| Compound | Space group | Case | Theory | Result |
|---|---|---|---|---|
| LaRu2Sn2B | P4/mmm | - | r2SCAN meta-GGA | real part of the relative permittivity at 633 nm 6.2; ε″(633 nm) 14 |
| AgIn4SnS8 | R3m | - | r2SCAN meta-GGA | interband part of Im ε(ω) at a photon energy of 3 eV 3.4; interband part of Im ε(ω) at a photon energy of 5 eV 10 |
| ZrPtGa | P-62m | - | r2SCAN meta-GGA | mean atomic volume 18 Å3/atom |
| Y2Pt3Si | R-3m | - | r2SCAN meta-GGA | mean atomic volume 18 Å3/atom |
| Zn2SeS | P-4m2 | - | r2SCAN meta-GGA | valence-band separation E_v1 − E_v2 0.00 eV |
| W7Mo | Im-3m | - | r2SCAN meta-GGA | optical absorption per unit volume of a small spherical particle in water between 400 and 700 nm 10 μm²/μm³; optical absorption per unit volume of a small spherical particle in water between 700 and 1350 nm 5.5 μm²/μm³ |
| ZrBeGe | P6_3/mmc | - | r2SCAN meta-GGA | real part of the relative permittivity at 633 nm 3.3; ε″(633 nm) 21 |
| B32 LiCd | - | - | r2SCAN meta-GGA | average Bader volume of Li 4.0 Å3; average Bader volume of Cd 33.1 Å3 |
| Ba6SbS2Br3 | C2/m | - | r²SCAN+rVV10 | electronic density of states N(E_F) with SO coupling 0.35 per eV per atom |
| C15H17Cl2NO2 | P-1 | - | r²SCAN+rVV10 | calculated band gap E_g 2.5 eV |
| Ca5Pd3 | I4/mcm | - | r2SCAN meta-GGA | energy width ΔE of the hyperbolic window 0.00 eV; average interband ε₂ between 800 and 2500 nm 33 |
| CuIrS2 | R-3m | - | r²SCAN shifted to the HSE06 gap | calculated energy difference ΔE (absorption onset minus band gap) 0.28 eV; energy at which direct absorption first reaches 10 per micrometre 2.56 eV; α_direct at λ = 589 nm 0.00 per μm; η_max of an ideal 0.5 μm thick solar cell (direct transitions only) 13.8 % |
| RaSrAs6 | Cm | - | r²SCAN+rVV10 | As–As nearest-neighbor distance 2.43 Å; nearest-neighbour bond length d(Sr–As) 3.18 Å; nearest-neighbour bond length d(Ra–As) 3.29 Å |
| BiInV2O8 | P-3m1 | - | r²SCAN shifted to the HSE06 gap | ordinary refractive index at 589 nm 2.11; refractive index along the c axis at 589 nm 2.19 |
| CoNiRh | P2_1/m | - | r2SCAN meta-GGA | orbital-resolved DOS at E_F for Co 3d (eV⁻¹ per Co atom) 0.95; orbital-resolved DOS at E_F for Ni 3d (eV⁻¹ per Ni atom) 0.93; orbital-resolved DOS at E_F for Rh 4d (eV⁻¹ per Rh atom) 0.72 |
| Ag3Fe(AsO4)2 | C2/m | - | HSE06 hybrid DFT | calculated band gap E_g 2.5 eV |
| AgAl | R-3m | - | r2SCAN meta-GGA | plasma energy 7.47 eV; √⟨v_F²⟩ 11.5 ×10⁵ m/s; ρλ 10.7 ×10⁻¹⁶ Ω m²; lowest plasma frequency ω_p 7.27 eV; maximum plasma energy ħω_p 7.56 eV; figure of merit ρλ along the optimal transport axis 10.5 ×10⁻¹⁶ Ω m² |
| La3IrAu | Pnma | 193Ir Mössbauer spectrum | r2SCAN meta-GGA | isomer shift at Ir nuclei with respect to a metallic Ir absorber 3.55 mm/s |
| Ba2AgP2 | C2/m | - | r²SCAN+rVV10 | linear pressure coefficient of E_g -23.4 meV/GPa; calculated volumetric deformation potential of the energy gap 1.22 eV; calculated volume deformation potential of the minimum direct band gap 1.22 eV; bulk modulus under hydrostatic loading 52.1 GPa |
| V6AuGa | Pm-3 | - | r2SCAN meta-GGA | largest sphere-integrated spin magnetic moment 1.09 μB |
| NbPd6Te | P4/mmm | - | r2SCAN meta-GGA | orbital-resolved DOS at E_F for Nb 4d (eV⁻¹ per Nb atom) 0.65; orbital-resolved DOS at E_F for Pd 4d (eV⁻¹ per Pd atom) 0.28; orbital-resolved DOS at E_F for Te 5s (eV⁻¹ per Te atom) 0.058; orbital-resolved DOS at E_F for Te 5p (eV⁻¹ per Te atom) 0.75 |
| Ta3RuPt2 | Pmma | - | r2SCAN meta-GGA | unscreened Drude plasma energy 4.59 eV; minimum unscreened plasma energy over polarizations 3.51 eV; lowest plasmon energy 14.12 eV; −ε_1/ε_2 at 633 nm 0.11; solar absorptance α_s (opaque) 37 %; daylight transmission at 10 nm thickness 18 % |
| Tl-1212 TlSr2CaCu2O7 | - | - | r2SCAN meta-GGA | resistivity × MFP, worst axis 351 ×10⁻¹⁶ Ω m² |
| LaZnNiFeO6 | Cm | - | r²SCAN+U | nickel site moment 1.44 μB; iron site moment 3.14 μB |